Calculated properties

Task: estimate the RPBE + dilute-defect thermodynamics with r2SCAN vibrations result for a Si interstitial in orthorhombic ZrSi in Cmcm, #63 (most stable open-site configuration found, dumbbells excluded) (remark: not checked against measurements).
Answer: log10 of the equilibrium defect site fraction (per lattice site) at 400 °C, on-stoichiometry -30.1, log10 of the equilibrium defect site fraction (per lattice site) at 400 °C, 0.2 at.% Si excess -21.7 and log10 of the equilibrium defect site fraction (per lattice site) at 400 °C, 0.2 at.% Zr excess -43.0

Task: estimate the PBEsol + dilute-defect thermodynamics with r2SCAN vibrations result for a Si-on-Ti antisite defect in hexagonal Ti₅Si₃ in P6₃/mcm, #193 (site of multiplicity 6 and symmetry m2m) (remark: not checked against measurements).
Answer: log10 of the equilibrium defect site fraction (per lattice site) at 400 °C, on-stoichiometry -28.5, log10 of the equilibrium defect site fraction (per lattice site) at 400 °C, 0.2 at.% Si excess -15.6 and log10 of the equilibrium defect site fraction (per lattice site) at 400 °C, 0.2 at.% Ti excess -36.5

Task: estimate the RPBE + dilute-defect thermodynamics with r2SCAN vibrations result for a Ni interstitial in cubic NiSi₂ in Fm3̄m, #225 (most stable open-site configuration found, dumbbells excluded) (remark: not checked against measurements; which defect holds an off-stoichiometry is unsure).
Answer: log10 of the equilibrium defect site fraction (per lattice site) at 400 °C, on-stoichiometry -12.3, log10 of the equilibrium defect site fraction (per lattice site) at 400 °C, 0.2 at.% Ni excess -10.4 and log10 of the equilibrium defect site fraction (per lattice site) at 400 °C, 0.2 at.% Si excess -14.9

Q: What does PBEsol + dilute-defect thermodynamics with r2SCAN vibrations give for a Si-on-W antisite defect in tetragonal W₅Si₃ in I4/mcm, #140 (16-fold site with m.. symmetry) (remark: not checked against measurements)?
A: The log10 of the equilibrium defect site fraction (per lattice site) at 400 °C, on-stoichiometry is -13.2, the log10 of the equilibrium defect site fraction (per lattice site) at 400 °C, 0.2 at.% Si excess is -7.3 and the log10 of the equilibrium defect site fraction (per lattice site) at 400 °C, 0.2 at.% W excess is -16.2.

Q: What does PBEsol + dilute-defect thermodynamics with r2SCAN vibrations give for an Y vacancy in orthorhombic YSi in Cmcm, #63 (remark: the same calculation in r2SCAN missed its lab check on diffusion in compounds)?
A: The log10 of the equilibrium defect site fraction (per lattice site) at 400 °C, on-stoichiometry is -16.5, the log10 of the equilibrium defect site fraction (per lattice site) at 400 °C, 0.2 at.% Si excess is -9.2 and the log10 of the equilibrium defect site fraction (per lattice site) at 400 °C, 0.2 at.% Y excess is -30.5.

Q: What does PBEsol + dilute-defect thermodynamics with r2SCAN vibrations give for an Al vacancy in rhombohedral MoAl₅ in R3̄c, #167 (Wyckoff multiplicity 12, site symmetry 3.) (remark: the same calculation in r2SCAN missed its lab check on diffusion in compounds)?
A: The log10 of the equilibrium defect site fraction (per lattice site) at 400 °C, on-stoichiometry is -8.1, the log10 of the equilibrium defect site fraction (per lattice site) at 400 °C, 0.2 at.% Al excess is -8.8 and the log10 of the equilibrium defect site fraction (per lattice site) at 400 °C, 0.2 at.% Mo excess is -6.1.

Q: What does r2SCAN + dilute-defect thermodynamics with r2SCAN vibrations give for Si on Ru's site in RuSi in Pm-3m (remark: not checked against measurements)?
A: The log10 of the equilibrium defect site fraction (per lattice site) at 400 °C, on-stoichiometry is -19.7, the log10 of the equilibrium defect site fraction (per lattice site) at 400 °C, 0.2 at.% Ru excess is -20.5 and the log10 of the equilibrium defect site fraction (per lattice site) at 400 °C, 0.2 at.% Si excess is -18.8.

Q: What does PBEsol + dilute-defect thermodynamics with r2SCAN vibrations give for interstitial Ru in Ru in P63/mmc (Ru-Ru dumbbell on Ru's site, lowest such form found) (remark: not checked against measurements)?
A: The log10 ceq (per lattice site) at 400 °C is -57.8.